First-principles data

Sc3ZrGe2C2 (P3m1), Mg_Sc (site 1 of 3), 1 in every 12 substituted; DFT-r2SCAN; a-axis lattice constant: 3.335 Å; c: 13.80 Å; average distance from the dopant site to its 3 nearest neighbors: 2.329 Å; change in average atomic volume: 0.011 %
La3Pt8Ni (R-3m); DFT-r2SCAN; a-axis lattice constant: 5.461 Å; c: 26.31 Å